Computed values

When germanium disulphide [I-42d] is calculated with DFT-r2SCAN, the hydrostatic piezoelectric coefficient is 0.0 pC/N, the largest piezoelectric shear coefficient is 12.3 pC/N and the largest coupling of a shear thickness vibration is 0.6 %.
We ran DFT-r2SCAN on Sc3SbSe2 [P-3m1] and found that its density is 5.22 g/cm³, its energy above competing phases is 39 meV/atom, its cohesive energy is 4.85 eV/atom and its states at Fermi level is 0.51 per eV per atom.
We ran DFT-r2SCAN on Ce3Pt3Sb4 [I-43d] and found that its energy of formation is -1.18 eV/atom.
When ThFe4Co (21-31) [P-6m2] is calculated with DFT-r2SCAN, the surface energy is 2.06 J/m2.
We ran PBEsol, with independent particles on Ca2Co4Ge3P [P4mm] (gap: HSE06, wavelength: 365, period: 100, width: 30, height: 150) and found that its film's refractive index n at 365 nm is 2.16 and its film's extinction coefficient k at 365 nm is 2.46.
We ran r²SCANh, of the electrons alone, at long wavelengths on CsSrSiO3(OH) [P21] and found that its birefringence is 0.026 and its refractive index is 1.621.
We ran Boltzmann equation in r²SCAN on Sr3Cr2S6 [R-3c] (remark: without scattering by spins) and found that its ratio of the lattice thermal conductivity in r2SCAN at 300 K in the best direction to that in the worst is 1.62, its lattice thermal conductivity in r2SCAN at 300 K in the worst direction is 1.82 W/(m K) and its mean lattice thermal conductivity at 300 K by the Boltzmann equation in r2SCAN is 2.20 W/(m K).
When ZnGa4Sb4Te [R3m] (carriers: electrons) is calculated with DFT-HSE06, the least vertical distance from the electrons' band to the next, near its edge, in HSE06, up to 5 eV is 0.11 eV.
When hexagonal ZnIn2S4 [P-3m1] is calculated with HSE06+D3, the energy of formation is -0.71 eV/atom.
When NiVO3 [P-1] is calculated with r²SCAN+U, the volume is 9.8 Å³/atom.
When Rb3GdBr6 [C2] is calculated with DFT-r2SCAN (remark: the magnetic order is undecided), the net moment is 0.70 μB/atom.
When Ba4HfO6 [R-3c] is calculated with DFT-HSE06, the theoretical least direct gap is 4.51 eV.
When La4Te3S [R-3m] is calculated with G0W0 from r²SCAN, the lifetime of electrons at 2 eV by G0W0 is 2.7 fs, the inelastic mean free path of electrons at 2 eV by G0W0 is 0.2 nm and the inelastic mean free path of electrons at 5 eV by G0W0 is 0.5 nm.
We ran DFT-r2SCAN on NbNiSi (112) [Pnma] (non-spin-polarized) and found that its work function is 4.59 eV.
When Tm4Ir7Ge6 [Im-3m] is calculated with DFT-r2SCAN, the plasma energy in r2SCAN is 2.64 eV, the resistivity at 300 K of a square wire 8 nm wide in r2SCAN is 64.8 μΩ cm, the phonon-limited resistivity at 77 K by Ziman's formula in r2SCAN is 6.14 μΩ cm, the Drude lifetime of the electrons at 300 K in r2SCAN is 17.8 fs, the rise of the phonon-limited resistivity with temperature at 300 K in r2SCAN is 0.362 % per K and the ratio of the highest to the lowest resistivity by direction in r2SCAN is 1.00.
We ran r²SCAN with the coupling to phonons on CaHfPt2 [P4/mmm] and found that its Sommerfeld coefficient γ in r2SCAN is 6.61 mJ/(mol K²).
When KYTe2 [R-3m] is calculated with r²SCAN+rVV10, the energy of formation is -1.67 eV/atom.
We ran DFT-HSE06 on NdMoO4 [C2/c] and found that its volume is 13.1 Å³/atom.
When Pd5Si2 [C2/c] is calculated with DFT-r2SCAN, the energy of formation is -0.60 eV/atom.
When bismuth oxysulphide [I4/mmm] is calculated with DFT-r2SCAN, the electronic permittivity by r2SCAN is 9.75.
We ran DFT-r2SCAN on PuNbO4 [C2/c] and found that its largest atomic moment is 4.41 μB, its magnetisation is 0.00 T and its lead of parallel spins over the best other order is -2 meV per magnetic atom.
When CoAl6 [Cmcm] is calculated with r²SCAN+rVV10, for the best-conducting or the mean polarisation, the energy of the lowest plasmon for the best-conducting or the mean polarisation is 17.22 eV.
When magnesium orthotellurate [R-3] is calculated with G0W0 with spin-orbit coupling, the theoretical band gap is 6.49 eV.
We ran DFT-r2SCAN on Sr2In3 [Fdd2] and found that its density is 5.39 g/cm³, its energy above competing phases is 46 meV/atom, its cohesive energy is 2.71 eV/atom and its states at Fermi level is 0.44 per eV per atom.